First-principles data

orthorhombic Sr3Co2O5Cl2 (Imm2, orthorhombic) was studied in r2SCAN+U, where its gravimetric heat capacity at constant volume (298 K) equals 0.488 J g⁻¹ K⁻¹.

Ba2MgZrS5 (Cmc21) was studied in r2SCAN+rVV10 and r2SCAN (remark: signs depend on the cell's orientation), where its piezo coefficient d15 equals 6.2 pC/N, its piezo coefficient d24 equals 2.3 pC/N, its piezo coefficient d31 equals -4.3 pC/N, its piezo coefficient d32 equals -0.8 pC/N and its piezo coefficient d33 equals 10.4 pC/N.

Within HSE06 with spin–orbit coupling, monoclinic LaBi3S6 (P21/m, monoclinic) is found to have an intrinsic electrical conductivity in the most conductive direction divided by the relaxation time at 900 K of 0.0029 ×10¹⁸ per Ω m s, a σ_2/τ (undoped, 900 K) of 0.0023 ×10¹⁸ per Ω m s and a smallest principal value of intrinsic σ/τ at 900 K of 0.0017 ×10¹⁸ per Ω m s.

Within r2SCAN+rVV10, rhombohedral TlSmSe2 (R-3m, rhombohedral) (remark: without LO-TO splitting) is found to have a maximum zone-center phonon frequency (no LO-TO splitting) of 163 1/cm.

Within DFT-r2SCAN, rhombohedral KPt2S3 (R-3m, rhombohedral) (at 300 K) is found to have a lattice heat conductivity of 3.5 W m⁻¹ K⁻¹, a κ_lat without phonon-isotope scattering of 3.5 W m⁻¹ K⁻¹, a lattice thermal conductivity at a grain size of 100 nm of 2.3 W m⁻¹ K⁻¹, a lattice thermal diffusivity of 2.2 mm²/s, a C_V of 1.61 MJ/(m³ K) and a heat-capacity-weighted anharmonic phonon linewidth as a percentage of frequency of 1.3.

monoclinic lanthanum yttrium oxide (LaYO3) (C2, monoclinic) was studied in DFT-r2SCAN, where its calculated E_g of the non-polar reference phase equals 3.29 eV.

Within DFT-r2SCAN, orthorhombic boron thiophosphate (BPS4) (I222, orthorhombic) is found to have a NLO coefficient d_powder of 3.84 pm/V, a maximum second-order NLO coefficient d for co-polarized fundamental and SH waves of 5.25 pm/V and a Miller coefficient of 0.098 pm/V.

rhombohedral tin disulfide (SnS2) (R-3m, rhombohedral) (at 600 K) was studied in r2SCAN+rVV10, where its wavenumber below which vibrational modes carry 50% of the heat current equals 57 1/cm and its wavenumber below which vibrational modes carry 90% of the heat current equals 137 1/cm.

monoclinic MgSn(PO4)2 (C2/m, monoclinic) (at 600 K) was studied in DFT-r2SCAN, where its median heat-carrier speed in the most thermally conductive direction equals 2.6 km/s and its median heat-carrier lifetime in the most thermally conductive direction equals 2.7 ps.

Within r2SCAN with spin–orbit coupling, orthorhombic Ba2SiN2 (Cmce, orthorhombic) (remark: The undoped crystal's own electrons and holes change the coefficient by 10 μV/K or more up to 10²⁰ per cm³ at 300 K, up to 10²⁰ at 600 K and up to 10²¹ at 900 K, and the second set's often at heavier doping and lower temperature too. Those values, of which some even have their sign reversed, hang on the overlap, and on giving electrons and holes the same relaxation time. r2SCAN can close a real gap) is found to have a Seebeck coefficient along c at zero doping and T = 300 K of 5 μV/K, a Seebeck coefficient along c at zero doping and T = 600 K of 5 μV/K and a Seebeck coefficient along c at zero doping and T = 900 K of 6 μV/K.

Within DFT-r2SCAN, InAlN2 (Pmc21) is found to have an RMS atomic displacement (N, a axis, 298 K) of 0.066 Å, an RMS atomic displacement (N, b axis, 298 K) of 0.066 Å and a root-mean-square displacement of nitrogen along the c axis at 298 K of 0.067 Å.

Within DFT-r2SCAN, orthorhombic Ta3W (Immm, orthorhombic) is found to have a highest phonon energy ħω_max of 23 meV.

Holes in ZnC4N2H4I2 (P21/m) was studied in r2SCAN with spin–orbit coupling, where its Seebeck coefficient at 300 K and a carrier concentration of 1e+18 cm⁻³ equals 696 μV/K, its Seebeck coefficient at 300 K and a carrier concentration of 1e+19 cm⁻³ equals 497 μV/K, its Seebeck coefficient at 300 K and a carrier concentration of 1e+20 cm⁻³ equals 300 μV/K and its Seebeck coefficient at 300 K and a carrier concentration of 1e+21 cm⁻³ equals 108 μV/K.

α-strontium germanate was studied in DFT-r2SCAN, where its Fröhlich coupling constant α for electrons equals 2.55, its binding energy of the electron polaron equals 133 meV, its electron-polaron mass m_pol equals 0.75 m_0 and its mean LO phonon frequency ω_LO equals 50 meV.

Within r2SCAN with spin–orbit coupling, positive charge carriers (holes) in monoclinic C3H11AlOSi (C2/c, monoclinic) (remark: The holes are so heavy that they may hop rather than move in bands, which the calculation assumes) is found to have a Seebeck coefficient at 300 K and a carrier concentration of 1e+18 cm⁻³ of 724 μV/K, a Seebeck coefficient at 300 K and a carrier concentration of 1e+19 cm⁻³ of 525 μV/K, a Seebeck coefficient at 300 K and a carrier concentration of 1e+20 cm⁻³ of 326 μV/K and a Seebeck coefficient at 300 K and a carrier concentration of 1e+21 cm⁻³ of 117 μV/K.

Within r2SCAN+U+rVV10, CrBr3 (R-3) (at 600 K) is found to have a phononic part of the thermal conductivity for heat flow along the crystallographic a axis of 2.7 W m⁻¹ K⁻¹, a LTC along the b-axis of 2.7 W m⁻¹ K⁻¹ and a c-axis lattice thermal conductivity of 0.41 W m⁻¹ K⁻¹.

CaAu2O4 (I41/a) (at 600 K) was studied in DFT-r2SCAN, where its lattice thermal conductivity along the a axis within a single 100 nm grain equals 3.5 W m⁻¹ K⁻¹, its lattice contribution to the thermal conductivity along b within one grain of size 100 nm equals 3.5 W m⁻¹ K⁻¹ and its c-axis lattice thermal conductivity of a single 100 nm grain equals 4.1 W m⁻¹ K⁻¹.

Within r2SCAN with spin–orbit coupling, electron transport in monoclinic PbTi3O7 (P21/m, monoclinic) is found to have a Seebeck coefficient at 300 K and a carrier concentration of 1e+18 cm⁻³ of -700 μV/K, a Seebeck coefficient at 300 K and a carrier concentration of 1e+19 cm⁻³ of -502 μV/K, a Seebeck coefficient at 300 K and a carrier concentration of 1e+20 cm⁻³ of -304 μV/K and a Seebeck coefficient at 300 K and a carrier concentration of 1e+21 cm⁻³ of -111 μV/K.

trigonal MnPt2O6 (P-31m, trigonal) was studied in r2SCAN and HSE06, where its maximum polar-mode LO frequency ω_LO equals 685 1/cm.

Electrons in Ti(TeO3)2 (P21/c) was studied in HSE06 with spin–orbit coupling, where its maximum power factor divided by relaxation time at 300 K equals 11 ×10¹⁰ W/(m K² s), its maximum power factor divided by relaxation time at 600 K equals 23 ×10¹⁰ W/(m K² s) and its maximum power factor divided by relaxation time at 900 K equals 28 ×10¹⁰ W/(m K² s).

Within r2SCAN+rVV10, Zn4MnTe4Se (I-4) (at 300 K) is found to have a lattice thermal conductivity along the a axis within a single 100 nm grain of 3.6 W m⁻¹ K⁻¹, a lattice contribution to the thermal conductivity along b within one grain of size 100 nm of 3.6 W m⁻¹ K⁻¹ and a c-axis lattice thermal conductivity of a single 100 nm grain of 3.5 W m⁻¹ K⁻¹.

trigonal Pd3As2S8 (P-3m1, trigonal) was studied in r2SCAN and r2SCAN+rVV10, where its ε_inf equals 7.18, its ε_ion equals 1.08, its index of refraction equals 2.68, its linear birefringence equals 0.151, its reflectance in the transparent region below the gap equals 0.208 and its electronic contribution to the polarizability equals 49.3 Å³ per formula unit.

Li4Ca3Si2N6 (C2/m) (at 600 K) was studied in DFT-r2SCAN, where its cubic anharmonic force as a percentage of the harmonic force at classical thermal displacements equals 22, its percentage share of four-phonon interactions in the scattering of heat-conducting phonons equals 16 and its coherence contribution to lattice thermal conductivity in percent equals 31.

Within DFT-r2SCAN, monoclinic La2MnZrS6 (P21/c, monoclinic) (at 300 K) is found to have a phononic part of the thermal conductivity for heat flow along the crystallographic a axis of 1.4 W m⁻¹ K⁻¹, a LTC along the b-axis of 1.6 W m⁻¹ K⁻¹ and a c-axis lattice thermal conductivity of 1.5 W m⁻¹ K⁻¹.